{"compound": "AlGaAs2(001) [zincblende (100)]/Cu2WS4(001)", "method": "r²SCAN+rVV10", "interfacial work of separation [J m⁻²]": 0.459, "shortest interfacial contact distance [Å]": 2.70, "interface dipole Δ [eV]": 0.365}
{"compound": "BaAgP(0001)/MoSe2(0001)", "method": "r²SCAN+rVV10", "interfacial work of separation [J m⁻²]": 0.631, "shortest interfacial contact distance [Å]": 3.27, "interface dipole Δ [eV]": -2.40}
{"compound": "Nb2AlC(0001)/KZnF3(110), fit 2", "method": "r²SCAN+rVV10", "remark": "this method failed a lab check: work of separation", "interfacial work of separation [J m⁻²]": 1.71}
{"compound": "F-43m CdTe(110) on P-3m1 MgBr2(0001)", "method": "r²SCAN+rVV10", "interfacial work of separation [J m⁻²]": 0.132, "shortest interfacial contact distance [Å]": 3.70, "interface dipole Δ [eV]": 0.0827}
{"compound": "Nb(110)/YPd3(110)", "method": "r²SCAN+rVV10", "interfacial work of separation [J m⁻²]": 3.98, "shortest interfacial contact distance [Å]": 2.61, "work function difference (Nb minus YPd3) [eV]": 0.220}
{"compound": "tetragonal BaTiO3(100)/SrTiO3(110), fit 4", "method": "r²SCAN+rVV10", "interfacial work of separation [J m⁻²]": 1.49, "shortest interfacial contact distance [Å]": 1.87, "interface dipole Δ [eV]": 0.539}
{"compound": "F-43m SiC(110) on I4/mmm Ca4As2O(001)", "method": "r²SCAN+rVV10", "interfacial work of separation [J m⁻²]": 1.84, "shortest interfacial contact distance [Å]": 2.34, "interface dipole Δ [eV]": 2.51}
{"compound": "P4/mbm Hf3Ge2(110) on P2/c InNbO4(110)", "method": "r²SCAN+rVV10", "remark": "this method failed a lab check: work of separation", "interfacial work of separation [J m⁻²]": 3.35}
{"compound": "Sn(100)/InTe(100)", "method": "r²SCAN+rVV10", "interfacial work of separation [J m⁻²]": 0.670, "shortest interfacial contact distance [Å]": 3.04, "work function difference (Sn minus InTe) [eV]": -0.328}
{"compound": "Pt(110)/V3Ge(110)", "method": "r²SCAN+rVV10", "interfacial work of separation [J m⁻²]": 7.18, "shortest interfacial contact distance [Å]": 2.39, "work function difference (Pt minus V3Ge) [eV]": 1.66}
{"compound": "Zn(0001) on W-ended WC(0001) (tungsten carbide structure)", "method": "r²SCAN+rVV10", "interfacial work of separation [J m⁻²]": 2.95, "work of adhesion Wad (at most 2γ_metal) [J m⁻²]": 1.15, "θc [deg]": 0, "interlayer distance at the interface [Å]": 2.26}
{"compound": "Pd7Se2(001)/Pt(100)", "method": "r²SCAN+rVV10", "interfacial work of separation [J m⁻²]": 3.20, "shortest interfacial contact distance [Å]": 2.47, "work function difference (Pd7Se2 minus Pt) [eV]": -1.12}